Calculated properties

According to DFT (PBEsol), tetragonal Ni4Co4Fe in I4/mmm, tetragonal has a volume of 10.5 Å³/atom.